Simulation summary

When ScCu2Si2 (I4/mmm) is calculated with r2SCAN, the mean interband ε2 from 800 to 2500 nm is 26.

We ran r2SCAN on Mn4CuZnN2 (Amm2) and found that its formation energy is -0.34 eV per atom.